Compound  Space group  Method  Result  measured
Pt  -  PBEsol  modulus of rigidity (Hill average) 65.27 GPa; Hill Young's modulus EH 182.1 GPa; stiffness matrix element C11 358.8 GPa; stiffness matrix element C12 253.3 GPa; stiffness matrix element C44 75.25 GPa  shear modulus 61 GPa (polycrystal, 291 K, pure, cast), Young's modulus 172 GPa (fcc), C11 358 GPa (fcc), C12 250.7 GPa (single crystal, 300 K), C44 77 GPa (fcc)
Al₂As₂GaP  P1  GFN1-xTB (tight binding)  modulus of rigidity (Hill average) 31.02 GPa; Hill Young's modulus EH 80.53 GPa; highest Gamma-point phonon wavenumber of the calculated cell 400.0 1/cm; enthalpy of mixing ΔH_mix from the P3m1 end members Ga₃PAs₂ and Al₃PAs₂ -31.80 meV/atom; Poisson's ratio (Hill) 0.298; HV (empirical estimate) 4.685 GPa  -
ordered InSb₀.₅As₀.₅  P-4m2  PET-OMat-S (machine-learned potential)  modulus of rigidity (Hill average) 21.15 GPa; Hill Young's modulus EH 54.64 GPa; enthalpy of mixing ΔH_mix from the F-43m end members InAs and InSb 16.17 meV/atom; Poisson's ratio (Hill) 0.292; isotropic aggregate VP 3.665 km/s; transverse acoustic velocity vT in polycrystalline form 1.987 km/s  -
ordered Al₀.₇₅Ga₀.₂₅As  Pm-3m  GFN1-xTB (tight binding)  modulus of rigidity (Hill average) 30.37 GPa; Hill Young's modulus EH 81.36 GPa; enthalpy of mixing ΔH_mix from the Fm-3m end members AlAs and GaAs -9.183 meV/atom; Poisson's ratio (Hill) 0.339; isotropic aggregate VP 4.797 km/s; transverse acoustic velocity vT in polycrystalline form 2.365 km/s  -